[Zr(C3H4O3)(H2O)6]²⁺ complex in water, square antiprismatic, singlet, ligand bound by 1 alcohol O and 1 carboxyl O; ligand, in any protonation state: L-lactate | B3LYP-D4/C-PCM with no outer waters | Zr–O_alcohol distance to the ligand: 1.977 Å | Zr–O(carboxyl) distance: 2.146 Å | r_min(Zr–O_water): 2.256 Å | maximum Zr–O distance to coordinated water: 2.360 Å